Computed values

compound  symmetry  method  energy of formation [eV per atom]
rubidium sodium scandium fluoride (RbNa2ScF6)  R3c  DFT (LDA)  -3.5
MgNiO2  I41/amd  r2SCAN+U  -2.2